{"formula": "SnPbSi4C5Ge", "sg": "Cm", "xc": "r²SCAN", "remark": "doubtful: the cell and its end members may not have kept one structure", "ΔE_mix vs. Cm Sn2Si4C5Ge and Cm Pb2Si4C5Ge [meV per atom]": 65.77}